DFT results

We ran HSE06 on r²SCAN geometries on a Zn atom (bonded to 4 O at 1.87 to 2.10 Å) in low-density non-crystalline InGaZnO4 (mass density 5.53 g/cm³) (non-defective cell, melt-quench realization 1) (remark: such values missed their lab check; a learned potential made the glass; the sign means little, as η is near 1) and found that its ⁶⁷Zn quadrupolar coupling constant C_Q is 27.1 MHz.
We ran r2SCAN meta-GGA on Si substituting for Ti at the coincidence interface of C54 TiSi2(001) with bcc Ta(110) (substituting for Ti 1.0 Å from the interface plane, one antisite atom per 1.18 nm², matched at 6:15 surface cells, rotated by 10.7°, Ta strained by 1.6% and 0.2%, with a the shortest axis and c the longest) (remark: not checked against measurements; an idealized interface, with no sites tried inside the Ta) and found that its E_seg vs. substitutional solute in bulk TiSi2 (E_seg < 0: segregation favored) is -3.22 eV.
We ran r2SCAN meta-GGA on polar orthorhombic (Pca21) HfO2 with Mn on 9.38% of the cation sites and compensating vacancies on 4.69% of the O sites (stress-free, Hf29Mn3O61 SQS supercell, one configuration) (remark: not checked against measurements; the polar phase is strongly distorted) and found that its a lattice parameter is 5.196 Å, its b-axis lattice parameter is 5.052 Å and its c-axis length is 5.080 Å.
We ran rev-vdW-DF2 on adsorbed SiCl3N(C(CH3)(NCH(CH3)2))(CH(CH3)2) on NiSi(111) (Ni/Si termination) (remark: this method missed its lab check; a lower, chelated state may have been missed) and found that its adsorption energy, with more negative values meaning stronger binding is -1.03 eV and its formation energy, gas references CH4, NH3, SiH4, HCl and H2 is 2.69 eV.
When monoclinic (P21/c) HfO2 with Ti on 18.8% of the cation sites (stress-free, one quasi-random Hf26Ti6O64 cell) is calculated with HSE06 hybrid DFT (remark: not checked against measurements), the mean high-frequency relative permittivity is 4.52.
We ran transition-state theory on r²SCAN+rVV10 on the reaction HfCp2Cl2 → Hf(C5H5)2Cl* + Cl* (HfCp2Cl2 = dichlorobis(cyclopentadienyl)hafnium) on W native oxide, modeled as a-WO3 with 4.1 OH/nm² (surface cell area 1.46 nm², p = 10 Pa) (remark: this method missed its lab check on sticking probabilities; a lower path may exist; one patch of a glass that a learned potential made; the product can fall back, so it assumes a further step that takes 1 s; with estimated vibrations) and found that its log10 of the net rate per site in s⁻¹ at 150 °C, ignoring competing reactions is -3.4, its log10 of the net rate per site in s⁻¹ at 250 °C, ignoring competing reactions is -5.7, its log10 of the net rate per site in s⁻¹ at 350 °C, ignoring competing reactions is -7.2 and its log10 of the net rate per site in s⁻¹ at 450 °C, ignoring competing reactions is -8.4.
We ran scalar-relativistic r²SCAN on a pair of neutral In and Tl atoms in vacuum (projectile: In, target: Tl at rest, energy: lab frame, scattering: classical, potential: repulsive part, state: lowest found) (remark: not checked against measurements) and found that its nuclear contribution to the stopping cross section at 156 eV is 422 eV Å², its nuclear contribution to the stopping cross section at 469 eV is 838 eV Å², its nuclear contribution to the stopping cross section at 1562 eV is 1610 eV Å² and its nuclear contribution to the stopping cross section at 4685 eV is 2710 eV Å².
When antipolar orthorhombic (Pbca) HfO2 (clamped to the polar phase's (111) plane at -2% biaxial strain, in its own lowest orientation) is calculated with DFT-LDA (remark: not checked against measurements), the total energy relative to the ferroelectric orthorhombic (Pca2_1) film is -24.5 meV per formula unit.
We ran r²SCAN+rVV10 on a Br atom (bonded to H, and to Ru of the surface) of intact adsorbed HBr on bare RuAl(110) surface (at a coverage of 1.00/nm²) (remark: at best metastable, as a reacted form is lower) and found that its bromine–hydrogen bond length is 1.44 Å, its bond length between adsorbate Br and surface Ru is 2.63 Å and its height relative to the topmost heavy atom of the surface before adsorption is 2.7 Å.
We ran rev-vdW-DF2 with spin-orbit coupling on two-layer InSe in parallel orientation (lower layer AbbA, upper layer BccB) (under -2% biaxial strain, stacking listed bottom to top, anions in uppercase) (remark: not checked against measurements) and found that its average electrostatic potential at the top-layer atoms relative to the bottom-layer atoms is -15.3 mV.
We ran HISS on an O vacancy near the interface of SiO2 on 4H-SiC(11-20) (2.2 Å into the amorphous SiO2 from interface 2, at a site bonded to 2 Si) (remark: one site in one model; one charge is only metastable; the same calculation in HSE06 missed its lab check) and found that its thermodynamic transition level ε(+1/0) relative to the 4H-SiC valence band maximum is -1.15 eV.
We ran vdW-DF2 on GeBr4 adsorbed on the clean Cu(111) surface (coverage 1.14 per nm², reacted: split into GeBr2 (on Cu) and 2 × Br (on Cu), 2 Br-Ge bonds opened) and found that its shortest bond length between an Ge atom of the adsorbate and an Cu atom of the surface is 2.54 Å.
When Al(N(CH3)2)2Cp adsorbed on Al/Co-terminated CoAl(110) is calculated with detailed balance with unit sticking on r²SCAN+rVV10//rev-vdW-DF2 (remark: the same calculation in rev-vdW-DF2 missed its lab check on binding energies; the program warned about an electronic state; the slab's lower magnetic state isn't used), the log10(kd/s⁻¹) for desorption at 200 °C is -20.6, the log10(kd/s⁻¹) for desorption at 300 °C is -13.3 and the log10(kd/s⁻¹) for desorption at 400 °C is -8.1.
When anatase-type TiO2 with 3 Ga on the Ti sublattice and 1 Ga in interstitial positions per 16 formula units (lowest-energy config. found, stress σ = 0, s.g. P1) is calculated with r²SCAN+rVV10 (remark: not checked against measurements), the oxygen character of the valence-band-edge states is 0.97 and the normalised weight w_Ti at the conduction band edge is 0.97.
We ran r2SCAN meta-GGA on the Ge–vacancy complex (Ge_La–V_O) in hexagonal La2O3 (space group P-3m1) (ground-state structure at each charge state q) (remark: not checked against measurements) and found that its algebraically smallest eigenvalue of Pij, the elastic dipole tensor, in the +1 charge state with EF at the valence-band edge (positive if the crystal expands) is -8.5 eV, its intermediate principal value of the elastic dipole tensor (positive = expansive) for charge state +1, Fermi level at the VBM is -7.2 eV and its largest principal value of the elastic dipole tensor in charge state +1 with the Fermi level at the VBM (positive for lattice expansion) is 5.0 eV.
We ran PBEsol ΔSCF on r²SCAN geometries on the F–Sn complex (F_O–Sn_Zn) in wurtzite OZn (space group P63mc) (charge +1, atom: Sn with 3 O at 2.09 to 2.10 Å, part of the defect) (remark: such values missed their lab check, which had only other elements) and found that its Sn 3d core-level shift with respect to Sn_Zn in the +2 charge state is -1.48 eV.